TaNbAs2SbP (Cm) by PET-OMat-S (machine-learned potential) -> formation energy -0.38 eV per atom
MnP-type NiSi (Pnma), (001) surface, 5.6 Å film by r²SCAN (remark: doubtful: it includes the strain energy of another functional's geometry) -> surface energy 2.01 J/m²
2H-SiC (P63mc), (10-10) surface, 5.4 Å film, hydrogen-capped by r²SCAN -> ionization potential 5.25 eV
tetragonal ZrO2 by r²SCAN -> computed band gap 4.58 eV [experimental value: band gap = 5.8 eV (tetragonal)]
Sc3AlN4 (R-3m), (11-20) face, slab thickness = 7.8 Å by HSEsol (remark: doubtful: the step to a band edge, which was taken from another method's bands, may not hold here) -> computed band gap 1.19 eV
Si2CGe (R3m) by GGA-PBEsol -> volume 14.7 Å³ per atom
LiAuSn (P6_3/mmc), (11-20) face, slab thickness = 7.1 Å by SevenNet-l3i5 (machine-learned potential) -> surface energy 0.46 J/m²
CdHgSTe (R3m), (11-20) face, slab thickness = 8.7 Å by HSE -> electron affinity 4.17 eV
ZrTi3O8 (C222), Ta_Ti defect (site 1 of 2), 1 in every 9 substituted by LDA (remark: doubtful: it includes the strain energy of another functional's geometry) -> substitution energy 0.73 eV
Ti3Zn3N (Fd-3m), C_N defect, 1 in every 4 substituted by GGA-PBEsol -> lattice constant a 11.36 Å, mean distance from the doped site to its 6 nearest neighbours 2.123 Å, change in volume per atom 0.610 %
Mo4SSe7 (Pm), Sb substituting for Se (site 5 of 7), 1 in 14 by r²SCAN+rVV10 (remark: doubtful: the moment doesn't fit the electron count, so bands are partly filled on this k-mesh) -> net spin moment of the cell 0.873 μB, largest spin moment on one atom 0.135 μB
hexagonal LaCl3, (0001) face, slab thickness = 8.8 Å by GGA-PBE -> ionization potential 7.21 eV
TiNiGe2 (Pmn2_1) by r²SCAN -> volume 14.7 Å³ per atom
In4SbP3 (P-43m), Si_Sb defect, 1 in every 4 substituted by r²SCAN -> lattice constant a 6.034 Å, mean distance from the doped site to its 4 nearest neighbours 2.543 Å, change in volume per atom -1.621 %
ZrGa3 (I4/mmm), (1 0 0) face, slab thickness = 7.8 Å by LDA -> surface energy 1.85 J/m²
Fe5Ni (R-3m), (11-20) face, slab thickness = 7.8 Å by MEAM (force field) -> surface energy 1.02 J/m²
LaCuOSe (P4/nmm), As_Se defect, 1 in every 8 substituted by GGA-PBE -> lattice constant a 4.073 Å, lattice constant c 8.882 Å, mean distance from the doped site to its 4 nearest neighbours 2.435 Å, change in volume per atom 0.233 %
PtS2, neutral v_Pt defect in a sheet, S-rich, in-plane ε_xx = ε_yy = +2%, 36 atoms per cell by SevenNet-0 (machine-learned potential) -> formation energy 1.80 eV
AuAg, (11-20) film, about 9 Å thick ({110} on the underlying cubic axes), with Cd for the outermost Ag by GGA-PBE -> density of states within about 0.2 eV of the Fermi level 0.331 states/eV per atom
calcite-type ScBO3 (R-3c), N substituting for O, 16.7% N by r²SCAN (remark: doubtful) -> largest spin moment on one atom 0.574 μB
CaMgGe (F-43m) by GGA-PBE -> hole mass (harmonic mean over directions) 1.023 m_e, shear modulus (Hill average) 28.37 GPa, Young's modulus (Hill average) 69.19 GPa, elastic constant C11 92.33 GPa, elastic constant C12 15.46 GPa
SiGe (Iba2), (1 0 0) face, slab thickness 13.5 Å, H-passivated by LDA (remark: doubtful: it includes the strain energy of another functional's geometry) -> surface energy relative to the bulk and H2 molecules 0.152 J/m²
Si3GeSn2 (P3m1), (11-20) face, slab thickness 6.3 Å, H-passivated by LDA -> computed smallest direct gap 1.428 eV
GeSiC (Imm2) by GGA-PBEsol -> lattice constant a 3.373 Å, lattice constant b 3.427 Å, lattice constant c 14.76 Å, density 4.387 g/cm³, mean distance to the nearest neighbour 2.044 Å, shortest distance between two atoms 1.966 Å